Calculated properties

With PBEsol, we obtain for the band of the Si-O stretch of O bonded to Hf and Si (mixed with the bend of OH bonded to Si; 2 modes per cell) at the reacting site before the step O-H* + O-Hf(NEtMe)3* → (O)2Hf(NEtMe)2* + HNEtMe (earlier: Hf(NEtMe)4 binds at O-H and loses NEtMe as HNEtMe) on amorphous SiO2 with 4.1 OH per nm² (1.5 nm² cell) (remark: not checked against measurements; one small patch, and a learned potential made the glass) an absolute IR intensity A per cell (E-field perpendicular to the surface) of 220 km/mol.